r2SCAN shifted to the HSE06 gap predicts that vanadium tetraphosphide (VP₄) (C2/c) has a refractive index at 589 nm in a direction 37° from the a axis of 4.10, a refractive index at 589 nm at 15° to the c axis of 5.16 and a b-axis refractive index at 589 nm of 5.05.

r2SCAN shifted to the HSE06 gap gives sodium acid fluoride (NaHF₂) (R3̄m) a no(589 nm) of 1.27 and a nc(589 nm) of 1.34. In experiments on it, the refractive index is 1.33 (single crystal, at 589 nm, along c).

r2SCAN shifted to the HSE06 gap gives K₂Te₂O₇ (Imma) a n (E ∥ a, λ = 589 nm) of 1.94, a b-axis refractive index at 589 nm of 1.94 and a nc(589 nm) of 2.01.

r2SCAN shifted to the HSE06 gap gives Rb₃Ho₂TmO₆ (C2/m) a refractive index n for 589 nm light polarised normal to (001) of 1.81, a n (E ∥ a, λ = 589 nm) of 1.87 and a b-axis refractive index at 589 nm of 1.87.

r2SCAN+rVV10 shifted to the HSE06 gap gives C12H18 (P-1) a refractive index at 589 nm in a direction 47° from the a axis of 1.58, a principal refractive index at 589 nm (axis nearly normal to the ab plane) of 1.86 and a refractive index at 589 nm for light polarized at 36° to b of 1.87.

r2SCAN+rVV10 shifted to the HSE06 gap gives C₁₂H₈O₄ (P1̄) a refractive index at 589 nm in a direction 28° from the a axis of 1.53, a refractive index at 589 nm for light polarized at 31° to b of 2.07 and a refractive index at 589 nm at 24° to the c axis of 2.44.

r2SCAN+rVV10 shifted to the HSE06 gap predicts that Sb₂Si₃O₉ (P6₃/m) has a no(589 nm) of 1.84 and a nc(589 nm) of 1.76.

r2SCAN shifted to the HSE06 gap predicts that V₄Co₅As₅ (I4̄) has a no(589 nm) of 5.97 and a nc(589 nm) of 5.85.

r2SCAN+rVV10 shifted to the HSE06 gap predicts that C9H10ClNO5S (P-1) has a refractive index at 589 nm for light polarized at 49° to b of 1.55, a refractive index at 589 nm in a direction 37° from the a axis of 1.89 and a refractive index at 589 nm at 36° to the c axis of 1.98.

r2SCAN shifted to the HSE06 gap predicts that larnite (calcium orthosilicate) has a refractive index at 589 nm at 13° to the c axis of 1.74, a refractive index at 589 nm in a direction 14° from the a axis of 1.74 and a b-axis refractive index at 589 nm of 1.76. As measured, it has a refractive index of 1.715 (β (larnite), at 589 nm).

r2SCAN+rVV10 shifted to the HSE06 gap gives Rb3AuTe2 (R-3c) a no(589 nm) of 1.98 and a nc(589 nm) of 2.52.

r2SCAN+rVV10 shifted to the HSE06 gap predicts that sodium tricyanomelaminate trihydrate (C₆H₆N₉Na₃O₃) (P6̄2c) has a no(589 nm) of 1.91 and a nc(589 nm) of 1.47.

r2SCAN shifted to the HSE06 gap predicts that Sr₃Al₃Ge₂SbO₁₄ (P321) has a no(589 nm) of 1.73 and a nc(589 nm) of 1.75.

r2SCAN shifted to the HSE06 gap predicts that K₂Cd₂IrO₆ (C2/m) has a b-axis refractive index at 589 nm of 3.71, a principal refractive index at 589 nm (axis nearly normal to the ab plane) of 2.27 and a refractive index at 589 nm in a direction 3° from the a axis of 3.94.

r2SCAN shifted to the HSE06 gap gives thallous formate (TlHCO₂) (Pnna) a n (E ∥ a, λ = 589 nm) of 1.90, a b-axis refractive index at 589 nm of 1.85 and a nc(589 nm) of 1.92.

r2SCAN shifted to the HSE06 gap predicts that Ra₃In₂UO₉ (P3̄m1) has a no(589 nm) of 2.08 and a nc(589 nm) of 2.09.

r2SCAN shifted to the HSE06 gap predicts that LiPb₂IO₆ (C2/m) has a refractive index at 589 nm at 56° to the c axis of 2.25, a b-axis refractive index at 589 nm of 2.25 and a refractive index at 589 nm in a direction 20° from the a axis of 2.26.

r2SCAN+U shifted to the HSE06 gap predicts that BaCo(PO₄)₂ (R3̄) has a no(589 nm) of 2.39 and a nc(589 nm) of 2.35.

r2SCAN+rVV10 shifted to the HSE06 gap gives ordered Sn₀.₅Ge₀.₅Se (Pmn2₁) a n (E ∥ a, λ = 589 nm) of 5.29, a b-axis refractive index at 589 nm of 5.36 and a nc(589 nm) of 4.79.

r2SCAN+U+rVV10 shifted to the HSE06 gap gives TlAgCoCl4 (I-4) a no(589 nm) of 1.92 and a nc(589 nm) of 1.81.

r2SCAN shifted to the HSE06 gap gives LiScZrS4 (Imma) a n (E ∥ a, λ = 589 nm) of 2.97, a b-axis refractive index at 589 nm of 2.76 and a nc(589 nm) of 2.85.

r2SCAN shifted to the HSE06 gap + SOC predicts that SrBiSe2F (P4/nmm) has a no(589 nm) of 2.69 and a nc(589 nm) of 2.91.

r2SCAN shifted to the HSE06 gap gives NaMg₄Os₂H₁₃ (P6₃/mmc) a no(589 nm) of 2.11 and a nc(589 nm) of 2.06.

r2SCAN+rVV10 shifted to the HSE06 gap predicts that Gd2GeAt2 (R-3m) has a no(589 nm) of 2.29 and a nc(589 nm) of 3.56.